{"compound": "ReO3-type aluminum trifluoride", "system": "+1.5% biaxial strain in the (111) plane, other dimensions held", "method": "MACE-MPA-0 (machine-learned potential)", "energy relative to the unstrained structure [meV atom⁻¹]": 4.514, "average in-plane stress (σxx + σyy)/2 (tensile > 0) [GPa]": 3.881}
{"compound": "MgGeN2", "space_group": "P3m1", "system": "-0.5% biaxial strain in the (0001) plane", "method": "GGA-PBEsol", "energy relative to the unstrained structure [meV atom⁻¹]": 0.661, "average in-plane stress (σxx + σyy)/2 (tensile > 0) [GPa]": -1.621}
{"compound": "A15 Mo3Ga", "system": "+2% biaxial strain in the (001) plane", "method": "PET-MAD-S 1.6 (machine-learned potential)", "energy relative to the unstrained structure [meV atom⁻¹]": 15.53, "average in-plane stress (σxx + σyy)/2 (tensile > 0) [GPa]": 8.282}
{"compound": "LaAsP2", "space_group": "C2/m", "system": "+3% biaxial strain in the (010) plane", "method": "PET-OMat-S (machine-learned potential)", "energy relative to the unstrained structure [meV atom⁻¹]": 12.71, "average in-plane stress (σxx + σyy)/2 (tensile > 0) [GPa]": 3.100}